First-principles data

| crystal | symmetry | case | method | remark | result |
|---|---|---|---|---|---|
| PdCoSb4 | P21/c | - | GGA-PBEsol | - | N(E) within ~0.4 eV of E$_{F}$ 0.504 states/eV per atom |
| Hf4ZrTiN6 | P3 | - | WC | - | N(E) within ~0.4 eV of E$_{F}$ 0.277 states/eV per atom |
| triclinic Al$_{2}$Ga$_{19}$Ir$_{6}$Sc$_{3}$ | P1 | far pair | HSE06 | - | N(E) within ~0.4 eV of E$_{F}$ 0.353 states/eV per atom |
| Y4ScS5 | I4/mmm | - | r2SCAN+SOC | - | N(E) within ~0.4 eV of E$_{F}$ 0.471 states/eV per atom |
| hexagonal As$_{2}$CuPdSr$_{2}$ | P-6m2 | - | HSEsol | doubtful | N(E) within ~0.4 eV of E$_{F}$ 0.204 states/eV per atom |
| monoclinic Fe$_{2}$LiN$_{3}$Sr$_{2}$ | C2/c | neutral antisite iron on the strontium sublattice, 32-atom cell | r²SCAN | - | N(E) within ~0.4 eV of E$_{F}$ 0.149 states/eV per atom; spin polarisation of the electronic states near the Fermi level -20.84 %; net spin magnetisation per cell 3.979 μB; largest local magnetic moment (spin contribution) 3.048 μB |
| cubic plutonium monosulfide | Fm-3m | selenium on the sulfur site, 1 in 16 | r²SCAN | - | N(E) within ~0.4 eV of E$_{F}$ 1.154 states/eV per atom; spin polarisation of the electronic states near the Fermi level 76.88 %; net spin magnetisation per cell 90.35 μB; largest local magnetic moment (spin contribution) 5.048 μB |
| tetragonal CaGe$_{2}$Pt$_{4}$ | P4$_{2}$/mnm | neutral interstitial hydrogen, 28-atom cell | r2SCAN+SOC | - | N(E) within ~0.4 eV of E$_{F}$ 0.385 states/eV per atom |